Calculated properties

Crystal; Symmetry; System; Functional; Result
GaAl2P3; P3m1; (11-20) slab, t_film = 7.7 Å; PET-OMat-S (machine-learned potential); surface formation energy 0.84 J m-2
cubic NaSbO3; Fd-3m; neutral Sb vacancy (V_Sb), 40-atom cell, chemical potentials of the pure elements; PET-OMat-S (machine-learned potential); energy of formation 12.99 eV